Simulation summary

CuCs4O4 (space group C2/m, monoclinic) | PBE | volumetric mass density 4.74 g/cm³ | E_hull (compound itself excluded from the hull) 63 meV per atom | crystal binding energy relative to isolated atoms 3.03 eV atom⁻¹